DFT results

Crystal, System, Method, Remark, Trap level E_t − E_v (0/+) [eV], Pressure coefficient of ε(+1/0) − E_V [meV/GPa], d[E_C − ε(+1/0)]/dP [meV/GPa]
alpha-quartz SiO₂, "point defect Se_O, charge-state-specific ground-state geometry", DFT-HSE06, not checked against measurements, 2.04, 68, 37